Q: What does r2SCAN meta-GGA give for CaAcGaO4 in I4mm, tetragonal?
A: The volume is 13.4 Å³/atom.

Q: What does DFT (PBEsol) give for Zn3Ga5 in R-3m, rhombohedral (remark: without LO-TO splitting)?
A: The top zone-centre optical mode is 229 cm⁻¹.

Task: estimate the PET-OMAD-S (machine-learned potential) result for Cd3HgSTe3 in R3m, rhombohedral.
Answer: lowest zone-centre optic mode frequency (negative when imaginary) 19.02 cm⁻¹, direction-averaged lattice contribution to the thermal conductivity at room temperature 0.801 W/m-K, κph(300 K) perpendicular to the c axis 0.965 W/m-K, κL,c(300 K) 0.475 W/m-K and mean κ_lat of the monoisotopic crystal at room temperature 0.805 W/m-K

Task: estimate the DFT (PBEsol) result for Ta2VRu3Co3Pt3 in P-1, triclinic.
Answer: bulk modulus B 293 GPa